First-principles data

## Al₄TiCo₂ in Cm
WC results
calculated E_gap: 0.0 eV

## PbSnBa₂O₆ in P4/mmm
DFT (PBE) results
remark: doubtful
D(E) averaged from about 0.2 eV below to about 0.2 eV above E_F: 0.085 states/eV per atom

## DyNbS4 in I-4m2, at 3 GPa
DFT (PBEsol) results
relative change in volume ΔV/V_0: -6.390 %

## ordered In₀.₂Ga₀.₄Al₀.₄N in R3m
DFT (PBEsol) results
unit cell dimension a: 3.208 Å
c: 39.67 Å
density: 5.330 g cm⁻³
nearest-neighbor distance averaged over all atoms: 1.932 Å

## VTaZrTi in Pmm2
DFT (PBE) results
D(E) averaged from about 0.2 eV below to about 0.2 eV above E_F: 1.459 states/eV per atom
mean magnitude of the group velocity on the Fermi surface: 2.924 10⁵ m/s

## TiLi₄CO₆ in C2, (001)-plane biaxial strain: -3%, cell clamped out of plane
r2SCAN meta-GGA results
nearest-neighbor distance averaged over all atoms: 1.642 Å
min. O–1NN distance: 1.268 Å
distance from O to its farthest first-shell neighbor: 1.926 Å

## AlNbTiC in P-6m2
TPSS results
D(E) averaged from about 0.2 eV below to about 0.2 eV above E_F: 0.338 states/eV per atom

## Si, two-dimensional crystal
PBE+D3(BJ) results
work function φ: 4.7 eV

## CoPt3Si4 in Pm, +1.5% biaxial strain in the (001) plane
LAK results
D(E) averaged from about 0.2 eV below to about 0.2 eV above E_F: 0.251 states/eV per atom

## ordered PbHf₀.₅Ti₀.₅O₃ in I4/m, (001)-plane biaxial strain: +1.6%, cell clamped out of plane
DFT (PBE) results
calculated lowest direct bandgap: 2.309 eV

## InSb₃Se₄Te₂, two-dimensional crystal
DFT (PBE) results
remark: doubtful
conduction band minimum below the vacuum level: 4.8 eV

## Sn₂CuAgNi₄ in R-3m, under biaxial strain of +1.6% in the (0001) plane
r2SCAN meta-GGA results
V/N: 14 Å³ per atom

## Zr₂HfSiO₈ in Pmm2, at the lattice parameters of HfZr₂TiO₈
mBJ results
calculated lowest direct bandgap: 2.632 eV

## ordered GeS₀.₂₅Se₀.₅Te₀.₂₅ in Pmm2
r2SCAN meta-GGA results
calculated E_gap: 0.0 eV

## InAlO3 in Cc
BLYP results
V/N: 16 Å³ per atom

## Cd₂Pt₂MnCr in R3m
PET-OMat-S (machine-learned potential) results
remark: not the ground state
Hill shear modulus: 16.64 GPa
polycrystalline Young's modulus (Hill): 47.52 GPa
elastic tensor component C11: 128.8 GPa
elastic tensor component C12: 96.23 GPa
elastic tensor component C13: 102.6 GPa
elastic tensor component C33: 132.6 GPa

## VTiO₄ in Pc, under biaxial strain of +1.5% in the (001) plane
DFT (PBE) results
D(E) averaged from about 0.4 eV below to about 0.4 eV above E_F: 0.333 states/eV per atom
spin polarization around the Fermi energy: 89.64 %
largest atomic spin magnetic moment: 0.973 μB
ΔE vs. the undeformed cell: 3.718 meV per atom
average of the two in-plane principal stresses (tension taken as positive): 4.078 GPa

## RuSnPb₂O₆ in P4/mmm
DFT-LDA results
V/N: 12 Å³ per atom

## Ni3Si in Pm-3m, +3.6% biaxial strain in the (111) plane, other dimensions held
DFT (PBE) results
remark: doubtful
D(E) averaged from about 0.2 eV below to about 0.2 eV above E_F: 0.498 states/eV per atom

## ZrGe₂SiO₈ in P1
DFT (PBEsol) results
density: 3.200 g cm⁻³
nearest-neighbor distance averaged over all atoms: 1.719 Å
unit cell dimension a: 7.378 Å
lattice parameter b: 7.415 Å
c: 9.054 Å

## Na5LiSe6 in P-62m, at 6 GPa
optB86b-vdW results
remark: doubtful: the k-mesh, or the interpolation on it, may be too coarse
D(E) averaged from about 0.4 eV below to about 0.4 eV above E_F: 0.298 states/eV per atom

## WMoTa2S8 in P3m1, -0.5% biaxial strain in the (0001) plane
PBE+D3(BJ) results
ε_⊥ (normal to the (0001) plane): 0.117 %

## RhSi in P2₁/c, under biaxial strain of -1.5% in the (100) plane
vdW-DF-cx results
remark: doubtful
D(E) averaged from about 0.2 eV below to about 0.2 eV above E_F: 0.074 states/eV per atom

## InPb₂SbO₆ in P4/mmm
AM05 results
average electron effective mass: 0.31 m0

## HgCd₂BeSe₄ in Pmm2
HSE06@PBE results
calculated E_gap: 1.3 eV

## ZrIr2 in Fd-3m
DFT (PBE) results
remark: without LO-TO splitting
top zone-centre optical mode: 248 cm^-1

## Ti₃CaBa₂O₉ in Amm2, under biaxial strain of +1.5% in the (001) plane
DFT (PBE) results
hole effective mass (harmonic mean over directions): 1.347 m0
ΔE vs. the undeformed cell: 5.274 meV per atom
average of the two in-plane principal stresses (tension taken as positive): 4.361 GPa

## ordered Cd₀.₅Zn₀.₅Te in P3m1
PBEsol+D3 results
average electron effective mass: 0.08 m0

## zinc-blende SiC, under biaxial strain of -2% in the (111) plane
DFT (PBE) results
unit cell dimension a: 4.326 Å
density: 3.291 g cm⁻³
nearest-neighbor distance averaged over all atoms: 1.867 Å
min. C–1NN distance: 1.867 Å
distance from C to its farthest first-shell neighbor: 1.891 Å
ε_⊥ (normal to the (111) plane): 0.414 %
observed: unstrained SiC (3C, F-43m): a = 4.36 Å (300 K); unstrained SiC (β, cubic, F-43m): density = 3.21 g/cm³ (theoretical)

## Bi₄SSe₃I₄ in Pm
PBE+D3(BJ) results
remark: doubtful
hole effective mass (harmonic mean over directions): 0.731 m0

## Mn2P in P-62m, spins ferromagnetic
DFT (PBE) results
magnetic moment per atom: 1.2 μ_B/atom

## SnGeSi4N8 in Pm, -3% biaxial strain in the (001) plane, other dimensions held
DFT (PBEsol) results
average electron effective mass: 0.51 m0